Simulation summary

Crystal & System & Method & Result \\
\hline
gaseous ZrCpCl3⁺ & doublet, cation of: trichloro(cyclopentadienyl)zirconium & ωB97X-D3(BJ) & zero-point energy 2.360 eV \\
gaseous CF3CHFCF3⁻ & doublet, much stretched, anion of: 1,1,1,2,3,3,3-heptafluoropropane & ωB97X-D3(BJ) & zero-point energy 1.227 eV \\
gaseous SiMeBr2⁻ & singlet, anion of: dibromo(methyl)silicon & ωB97X-D3(BJ) & zero-point energy 1.050 eV; lowest harmonic wavenumber 94 cm-1; highest harmonic wavenumber 3130 cm-1 \\
gaseous AsN⁻ & doublet, anion of: arsenic mononitride & ωB97X-D3(BJ) & zero-point energy 0.062 eV; harmonic wavenumber 994 cm-1 \\
gaseous ZnMe(NHtBu)⁺ & doublet, cation of: (tert-butylamido)(methyl)zinc & ωB97X-D3(BJ) & zero-point energy 4.716 eV \\
gaseous IrCp(CO)(SMe2) & name: carbonyl(cyclopentadienyl)(dimethyl sulfide)iridium & ωB97X-D3(BJ) & zero-point energy 4.694 eV \\
gaseous P(CF3)2⁻ & singlet, anion of: bis(trifluoromethyl)phosphorus & ωB97X-D3(BJ) & zero-point energy 0.766 eV \\
gaseous ZnCl2⁺ & doublet, cation of: zinc dichloride & ωB97X-D3(BJ) & zero-point energy 0.054 eV \\
gaseous SiH2(PH3)⁻ & doublet, anion of: dihydrido(phosphine)silicon & ωB97X-D3(BJ) & zero-point energy 1.027 eV; lowest harmonic wavenumber 51 cm-1; highest harmonic wavenumber 2459 cm-1 \\
gaseous AlF3(CO) & name: carbonyltrifluoroaluminium & ωB97X-D3(BJ) & zero-point energy 0.415 eV; lowest harmonic wavenumber 75 cm-1; highest harmonic wavenumber 2340 cm-1 \\
gaseous MoMeF5⁻ & doublet, anion of: pentafluoro(methyl)molybdenum & ωB97X-D3(BJ) & zero-point energy 1.258 eV \\
gaseous AlF3 & name: aluminium trifluoride & ωB97X-D3(BJ) & zero-point energy 0.210 eV \\
gaseous GaHEt2⁺ & doublet, cation of: diethylhydridogallium & ωB97X-D3(BJ) & zero-point energy 3.674 eV \\
gaseous HfH(NMe2)3 & name: tris(dimethylamido)hydridohafnium & ωB97X-D3(BJ) & zero-point energy 6.851 eV \\
gaseous MoFCl5⁻ & doublet, anion of: pentachlorofluoromolybdenum & ωB97X-D3(BJ) & zero-point energy 0.234 eV; lowest harmonic wavenumber 77 cm-1; highest harmonic wavenumber 656 cm-1 \\
gaseous Rh(MeCp)(C2H4)⁻ & doublet, anion of: (ethylene)(methylcyclopentadienyl)rhodium & ωB97X-D3(BJ) & zero-point energy 4.420 eV \\